With LDA, we obtain for an isolated sheet of Mg2VI6 (C2/m) (2 ML) an effective mass of electrons of 1.52 mₑ.

With TASK, we obtain for ordered Na0.75Li0.25O (Cm) an effective mass of electrons of 1.34 mₑ.

Calculations on ZrMoO4 (I4_1/amd) with LDA (remark: doubtful: the gap is so narrow that the bands may be inverted) yield an effective mass of electrons of 0.80 mₑ.

Calculations on KTlCdSnTe4 (I222) with GGA-PBEsol yield an effective mass of electrons of 0.25 mₑ.

With GGA-PBEsol, we obtain for K2Po (Fm-3m) an effective mass of electrons of 0.24 mₑ.

Calculations on Cs2HfCl4Br2 (C2/m) with r²SCAN (remark: doubtful) yield an effective mass of electrons of 2.15 mₑ.

Calculations on a sheet of ZrS2 (R-3m) (3 layers) with vdW-DF3-opt1 yield an effective mass of electrons of 0.44 mₑ.

With r2SCAN+rVV10, we obtain for ScSbSe2Te (Cm) an effective mass of electrons of 0.51 mₑ.

Calculations on an isolated sheet of PbGeI4 (C2/m) (4 ML) with LDA yield an effective mass of electrons of 0.22 mₑ.

Calculations on FrK2NbO4 (I-42m) with HSE yield an effective mass of electrons of 0.52 mₑ.

Calculations on Mg2NiBr6 (C2/m) with HSE03 (remark: doubtful) yield an effective mass of electrons of 2.01 mₑ.

With GGA-PBEsol, we obtain for AgZnAsO4 (I-4) an effective mass of electrons of 0.33 mₑ.